Simulation summary

- Sc<sub>3</sub>Os<sub>2</sub>Tl (P-3m1): r2SCAN K<sub>0</sub> 137 GPa
- copper(I) azide (CuN<sub>3</sub>) (I4<sub>1</sub>/amd), (310) surface: r2SCAN+rVV10 (remark: perhaps lowered by a distortion) surface energy γ 0.2 J m-2
- La<sub>2</sub>Au<sub>3</sub>Zn (Fmmm): r2SCAN atomic volume 24 Å3/atom
- CaPdSb (Pnma): r2SCAN E<sub>f</sub> -1.0 eV atom⁻¹